Task: estimate the B2GP-PLYP-D3(BJ)//ωB97X-D3(BJ) result for the gas-phase dissociative electron attachment e⁻ + FeCp(SiH3)(CO)2 → Fe(SiH3)(CO)2⁻ + Cp (remark: not checked against measurements; the double hybrid and the other functionals disagree).
Answer: 0 K thermochemical threshold energy 4.09 eV

Task: estimate the CCSD(T)//ωB97X-D3(BJ) result for the reaction N₂F₄(g) + e⁻ → NF₂⁺(g) + NF₂(g) + 2e⁻ (parent molecule: tetrafluorohydrazine).
Answer: 0 K thermochemical threshold energy 12.42 eV

Task: estimate the CCSD(T)//ωB97X-D3(BJ) result for gas-phase negative ion formation via e⁻ + SbHBr → SbH + Br⁻ (remark: not checked against measurements).
Answer: 0 K thermochemical threshold energy -0.73 eV

Q: What does ωB97M-V//ωB97X-D3(BJ) give for the Cl⁻ + ZrCl₃(C₂H₄)⁺ ion-pair channel of gas-phase ZrCl₄(C₂H₄) under electron impact (remark: not checked against measurements)?
A: The 0 K thermochemical threshold energy is 7.63 eV.